DFT results

[r²SCAN+D3(BJ)] Ti3TeO5 [P31m] (remark: without LO-TO splitting): highest phonon wavenumber at q = 0 (without LO–TO splitting) = 641 cm^-1
[DFT (r2SCAN)] Pd₂AlSn₃ [Pn3̄m]: volume per atom = 21.2 Å³ per atom
[optB88-vdW] Sc₃GeSe₂ [Immm]: formation enthalpy = -1.50 eV atom⁻¹
[PET-OMAD-S (machine-learned potential)] ZrTiVSi6 [Cm] (remark: doubtful: it relaxed to a cell whose proportions differ from the given one's by over 8%): compression modulus = 135 GPa
[PET-MAD-S 1.6 (machine-learned potential)] Mg₇Se₃Te₄ [R3m] (remark: without LO-TO splitting): highest phonon wavenumber at q = 0 (without LO–TO splitting) = 321 cm^-1
[GAM] Rh3Ir [Pm-3m], +3% uniaxial strain along [001] (remark: without LO-TO splitting): highest phonon wavenumber at q = 0 (without LO–TO splitting) = 237 cm^-1
[DFT-PBEsol] Ge₄C [R3m], +2% biaxial strain in the (0001) plane: density of states within about 0.2 eV of the Fermi energy = 0.125 states/eV per atom, strain energy per atom = 7.959 meV atom⁻¹, mean in-plane stress σ∥ (positive = tensile) = 3.384 GPa
[DFT-PBEsol] CsYHgBr₆ [P312]: modulus of rigidity (Hill average) = 3.25 GPa, aggregate Young's modulus Y (VRH) = 8.93 GPa, elastic constant C11 = 21.55 GPa, elastic constant C12 = 12.68 GPa, elastic constant C13 = 9.45 GPa
[vdW-DF-cx] CrRh₂ [C2/m]: magnetization M = 0.00 Bohr magnetons per atom
[LDA (VWN)] NbWTe₄ [P2/m]: density of states within about 0.2 eV of the Fermi energy = 0.597 states/eV per atom
[DFT (r2SCAN)] ordered AlP₀.₅As₀.₅ [R3m], +0.75% biaxial strain in the (0001) plane: volume per atom = 21.9 Å³ per atom
[optB88-vdW] AuInGe [F-43m] (remark: without LO-TO splitting): highest phonon wavenumber at q = 0 (without LO–TO splitting) = 122 cm^-1